Computed values

## CoNiAgCu in Pmm2
rMS-RPBEl results
remark: doubtful: it includes the strain energy of another functional's geometry
formation energy: 0.2 eV per atom

## YAuSTe in R-3m
rev-vdW-DF2 results
formation energy: -1.1 eV per atom

## Pb5SnZnSe7 in R3m
GGA-PBEsol results
formation energy: -0.5 eV per atom

## Sc2In2C in R-3m
HSE results
remark: doubtful: it includes the strain energy of another functional's geometry
formation energy: -0.6 eV per atom

## TaCu in Pm-3m
RPA@r2SCAN results
remark: doubtful: it includes the strain energy of another functional's geometry
formation energy: 0.2 eV per atom

## SrNiSO6 in P312
HSE results
formation energy: -1.5 eV per atom

## V4MoSi3 in I4/mcm
r²SCAN results
formation energy: -0.5 eV per atom

## CaLaZn in I4mm
HSE results
remark: doubtful: it includes the strain energy of another functional's geometry
formation energy: -0.2 eV per atom

## MgMoS4 in P2/c
AM05 results
remark: doubtful: it includes the strain energy of another functional's geometry
formation energy: -0.5 eV per atom

## Ti2Pd7 in C2/m
GGA-PBEsol results
formation energy: -0.3 eV per atom

## Pd2PtAuZn in Cmcm
r²SCAN results
formation energy: -0.3 eV per atom

## LiNbWO6 in P-42_1m
HSE results
formation energy: -2.4 eV per atom

## CsKBa2Sb2 in P-6m2
GGA-PBEsol results
formation energy: -0.8 eV per atom

## CaPt2GaSn in P4/nmm
SCAN results
formation energy: -0.9 eV per atom

## Ti6CrOsRu4 in Immm
r²SCAN results
remark: doubtful
formation energy: -0.7 eV per atom

## C8H4Cl2O2 in C2/c
r2SCAN+D3(BJ) results
formation energy: -0.2 eV per atom

## PdPbS in Pca21
LAK results
remark: doubtful: it includes the strain energy of another functional's geometry
formation energy: -0.3 eV per atom

## Sr3Ga in P4/mmm
r2SCAN+D3(BJ) results
remark: doubtful: it includes the strain energy of another functional's geometry
formation energy: -0.2 eV per atom

## HfZrTi2Pd4Cu4In4 in I-42m
PET-OMat-S (machine-learned potential) results
formation energy: -0.4 eV per atom

## Ba4Zr3Se10 in I4/mmm
GGA-PBEsol results
formation energy: -1.7 eV per atom

## Mg2C3 in Pnnm
MACE-MPA-0 (machine-learned potential) results
formation energy: 0.1 eV per atom
experiment: formation enthalpy = 0.165 eV/atom (298 K)

## RuRh2Al3 in P4/mmm
optPBE-vdW results
formation energy: -1.0 eV per atom

## HfWTi3C5 in R3m
GGA-PBEsol results
formation energy: -0.8 eV per atom

## Al3PAsSb in P3m1
GGA-PBEsol results
formation energy: -0.3 eV per atom

## Cd4Hg6TeS3Se6 in Pm
MACE-MPA-0 (machine-learned potential) results
formation energy: -0.4 eV per atom

## Mg5ZnSTe5 in P3m1
r2SCAN+SOC results
formation energy: -1.0 eV per atom

## USn in I41/amd
MACE-MPA-0 (machine-learned potential) results
formation energy: 0.1 eV per atom

## ZrWTi2Si4 in Pmmm
PET-OMat-S (machine-learned potential) results
formation energy: -0.3 eV per atom

## B19 TiPt in Pmma
LAK results
remark: doubtful: it includes the strain energy of another functional's geometry
formation energy: -1.0 eV per atom

## Zr2VSi2 in P4/mbm
revTPSS results
remark: doubtful: it includes the strain energy of another functional's geometry
formation energy: -0.9 eV per atom

## Zn3Hg2S4Se in I-4m2
r²SCAN results
formation energy: -0.6 eV per atom

## Sc3RhGaAl2SnGe in Imm2
HSE results
remark: doubtful: it includes the strain energy of another functional's geometry
formation energy: -0.9 eV per atom